1. ordered In0.5Ga0.5N (P3m1): PBE shear modulus (Hill average) 69.31 GPa, Young's modulus (Hill average) 178.2 GPa, elastic constant C11 231.1 GPa, elastic constant C12 92.94 GPa, elastic constant C13 79.28 GPa
2. h-WO3 (P6/mmm): PBE shear modulus (Hill average) 112.5 GPa, Young's modulus (Hill average) 278.4 GPa, elastic constant C11 371.9 GPa, elastic constant C12 86.80 GPa, elastic constant C13 31.13 GPa
3. cesium iodide (CsI) (P6_3/mmc), external pressure of 1 GPa: PBE shear modulus (Hill average) 3.86 GPa, Young's modulus (Hill average) 10.52 GPa, elastic constant C11 14.44 GPa, elastic constant C12 11.48 GPa, elastic constant C13 11.04 GPa; vs measured: CsI (Pm-3m) at ambient pressure: shear modulus = 7.2 GPa; CsI (cubic, Pm-3m) at ambient pressure: Young's modulus = 18 GPa (293 K, polycrystal average from single-crystal data)
4. ordered InP0.5As0.5 (Pmn2_1): PBEsol shear modulus (Hill average) 28.57 GPa, Young's modulus (Hill average) 74.01 GPa, Poisson's ratio (Hill average) 0.295, Vickers hardness (empirical estimate) 4.314 GPa, longitudinal speed of sound in a polycrystal 4.344 km/s, transverse speed of sound in a polycrystal 2.342 km/s
5. Fe-Ir-Ni compound FeIrNi2 (P-3m1): PET-OMat-S (machine-learned potential) shear modulus (Hill average) 88.82 GPa, Young's modulus (Hill average) 234.0 GPa, elastic constant C11 355.0 GPa, elastic constant C12 162.3 GPa, elastic constant C13 133.8 GPa, elastic constant C33 355.0 GPa
6. Ba3LaSi8 (Cmmm): SevenNet-l3i5 (machine-learned potential) shear modulus (Hill average) 18.35 GPa, Young's modulus (Hill average) 49.87 GPa
7. cubic PbTiO3: TPSS shear modulus (Hill average) 101.7 GPa, Young's modulus (Hill average) 258.8 GPa, elastic constant C11 327.7 GPa, elastic constant C12 119.5 GPa, elastic constant C44 100.2 GPa; vs measured: C11 = 234 GPa (cubic paraelectric, 783 K), C44 = 62 GPa (cubic paraelectric, 783 K); PbTiO3 (P4mm): Young's modulus = 81 GPa (298 K)
8. Sn2Ge2STe3 (Cm): PET-MAD-S 1.6 (machine-learned potential) shear modulus (Hill average) 19.65 GPa, Young's modulus (Hill average) 47.83 GPa